Computed values

formula; space group; case; functional; remark; result
bulk AlAs (F-43m) in which 3.12% of the aluminum sites are occupied by magnesium (impurity density 6.8×10²⁰ cm⁻³); -; periodic charge-neutral doping, pristine r2SCAN lattice constants, SOC not included; TASK on r2SCAN geometries; the same calculation in HSE06 missed its lab check; "optical effective mass of the undoped host at the same hole concentration in the rigid-band approximation 0.554 m_e; unscreened plasmon energy of the undoped host at matched hole density in the rigid-band approximation (RBA) 1.30 eV"
aqueous conversion of [V(C6H4O2)(H2O)4]⁺ (octahedral, triplet, ligand bound by 2 phenolic O) to [V(C6H5O2)(OH)(H2O)4]⁺ (octahedral, triplet, ligand bound by 1 phenolic O, protonated at phenolic O); -; "balanced by liquid water; ligand, in any protonation state: catecholate"; PBE0-D3(BJ)/SMD//B3LYP-D4 with no outer waters; not checked against measurements; standard Gibbs free energy change at 25 °C 24.1 kJ mol⁻¹
α-cristobalite SiO2(101) with 4.9 single silanols per nm²; -; "band of the symmetric N-C stretch of CH2 bonded to C and N (mixed with the Si-N stretch of N bonded to two C and Si; C-C stretch of CH3 bonded to C; one mode per cell) at the reacting site after the step O-H* + SiMe3(NEt2) → O-SiMe2(NEt2)* + CH4, 1.6 nm² cell"; r2SCAN+rVV10; the product may have lower forms; "mean length of the bonds involved in the stretch 1.484 Å; Cartesian IFC between the bonded atoms in the bond direction 16.0 eV/Å²; relative contribution of the named vibration to the band 22 %"
monoclinic ZrO2; P21/c; Cl on O's site next to La on Zr's site, charge +1, spin 1/2, on the O site with 3 Zr at a mean 2.09 Å, about C1 symmetry, nucleus: O with 4 Zr at 2.17 to 2.28 Å, 2.8 Å from the atom with the most spin; HSE06; this charge is never the stable one; "¹⁷O A-tensor eigenvalue of smallest magnitude -1.00 MHz; intermediate-magnitude principal value of the ¹⁷O hyperfine tensor -1.06 MHz; ¹⁷O principal hyperfine coupling constant (largest in magnitude) -13.7 MHz; core-polarization contribution to the ¹⁷O isotropic hyperfine coupling constant 3.30 MHz"
β-Si3N4(0001) with NH2 and NH coverages of 6.0 and 6.0 nm⁻²; -; "band of the symmetric N-H stretch of weakly hydrogen-bonded NH2 bonded to Si (2 modes per cell) at the reacting site after the step N-MoF5* + NH3 → N-MoF4(NH2)* + HF (earlier: MoF6 binds at N-H and loses F as HF; one surface proton had also moved), cell covering 1.5 square nanometres"; PBEsol; "such values missed their lab check in r2SCAN+rVV10; the product may have lower forms"; intensity-weighted ⟨ν̃_harm⟩ 3401 cm^-1
the reaction 11/3 Ni2Al3(s) + Ni(acac)2(g) → 4/3 Al2O3(s) + 25/3 NiAl(s) + 13/2 C(s) + 7/2 CH4(g); -; acac: acetylacetonate; RPBE//rev-vdW-DF2; this method missed its lab check, putting depositions too far uphill; "reaction energy (electronic) -13.19 eV; ΔG_rxn (200 °C, each gas at 1 bar) -14.42 eV; ΔG_rxn (300 °C, each gas at 1 bar) -14.61 eV; ΔG_rxn (400 °C, each gas at 1 bar) -14.80 eV"
initially bare TiN(100), then modified (added F: 1.4 per nm²); -; recoil ejection of TiF from the surface, kick along the outward normal to the group TiF as a whole, which has 5 Ti-N bonds to the surface and whose Ti lies 1.83 Å below the highest atom, 0.71 nm² cell at 0 K; r2SCAN molecular dynamics; not checked against measurements; "estimated residual outward kinetic energy of TiF after escape, for a recoil energy of 8.762 eV 0.05 eV; estimated residual outward kinetic energy of TiF after escape, for a recoil energy of 9.244 eV 0.47 eV; estimated residual outward kinetic energy of TiF after escape, for a recoil energy of 11.86 eV 3.13 eV"
Ga dangling bond (back-bonds to two As and one O) near Al2O3 on In0.5Ga0.5As(001) with a cation-terminated surface; -; 0.5 Å into the In0.5Ga0.5As from interface 2, the lower cation-terminated (001) face of In0.5Ga0.5As against Al2O3, total charge 0, reaction: Ga• + H2S → Ga-SH + H; r2SCAN+rVV10; "one path at one site in one model; the released atom ends up bonded, not free; the end is hardly a minimum; not checked against measurements"; final-state energy relative to the isolated neutral dangling bond and gas-phase H2S 0.32 eV